{"compound": "ZrKAsO5", "space_group": "C2/c", "method": "DFT (r2SCAN)", "static permittivity": 17.3}
{"compound": "MoYN3", "space_group": "Cmcm", "method": "DFT (r2SCAN)", "remark": "doubtful", "hole mass (harmonic mean over directions) [m_e]": 0.757}
{"compound": "Cd6STe5", "space_group": "P-3m1", "method": "MACE-MPA-0 (machine-learned potential)", "shear modulus (Hill average) [GPa]": 16.66, "Young's modulus (Hill average) [GPa]": 44.49, "elastic constant C11 [GPa]": 65.05, "elastic constant C12 [GPa]": 36.13, "elastic constant C13 [GPa]": 33.81, "elastic constant C33 [GPa]": 68.20}
{"compound": "AgCu2Pd3", "space_group": "P-3m1", "method": "hybrid DFT (HSE06)", "calculated band gap [eV]": 0.00}
{"compound": "InSc7O12", "space_group": "Pm", "method": "DFT (PBEsol)", "remark": "doubtful", "hole mass (harmonic mean over directions) [m_e]": 1.059}
{"compound": "Ni3CoFe8", "space_group": "C2/m", "method": "MEAM (force field)", "shear modulus (Hill average) [GPa]": 58.07, "Young's modulus (Hill average) [GPa]": 157.2, "highest zone-centre vibration of the computed cell [cm⁻¹]": 287.9, "Poisson's ratio (Hill average)": 0.353, "longitudinal speed of sound in a polycrystal [km/s]": 5.617, "transverse speed of sound in a polycrystal [km/s]": 2.678}
{"compound": "In6N5As", "space_group": "P31m", "method": "DFT (r2SCAN)", "lowest optical phonon at the zone centre (negative if imaginary) [cm⁻¹]": 73.52}
{"compound": "ScLuTe2BrCl", "space_group": "Pmm2", "system": "(001) in-plane biaxial strain of +3%, no out-of-plane cell relaxation", "method": "r²SCAN+D3(BJ)", "energy relative to the unstrained cell [meV/atom]": 16.76, "mean in-plane stress, positive in tension [GPa]": 2.694}
{"compound": "BiNi4Mn4Sb3", "space_group": "P-43m", "method": "hybrid DFT (HSE06)", "density of states within about 0.4 eV of the Fermi level [states/eV per atom]": 0.279, "largest spin moment on one atom [μB]": 4.316}
{"compound": "AgNaBr6", "space_group": "R-3", "method": "r²SCAN+SOC", "volume [Å³ per atom]": 29.4}
{"compound": "PdTaHg", "space_group": "P4/nmm", "method": "DFT (PBEsol)", "calculated band gap [eV]": 0.00}
{"compound": "Au2Pd3La", "space_group": "P6/mmm", "method": "DFT (PBEsol)", "energy of formation [eV per atom]": -0.60}
{"compound": "MoVN2", "space_group": "P312", "method": "DFT (PBEsol)", "energy of formation [eV per atom]": -0.93}
{"compound": "SeO3", "space_group": "R-3c", "method": "PET-MAD-S 1.6 (machine-learned potential)", "mean lattice thermal conductivity at 300 K [W/(m K)]": 44.07, "lattice thermal conductivity across the c axis at 300 K [W/(m K)]": 37.07, "lattice thermal conductivity along the c axis at 300 K [W/(m K)]": 58.06, "mean lattice thermal conductivity at 300 K with a single isotope of each element [W/(m K)]": 45.39}
{"compound": "La6Cu3Ni", "space_group": "Amm2", "system": "+0.5% uniaxial strain along [010]", "method": "DFT (r2SCAN)", "longest distance from Ni to its first shell of neighbours [Å]": 3.162, "mean transverse strain [%]": -0.181}
{"compound": "Cu2Ti3", "space_group": "I4/mmm", "system": "under 4 GPa", "method": "SOGGA11", "density of states within about 0.2 eV of the Fermi level [states/eV per atom]": 1.187}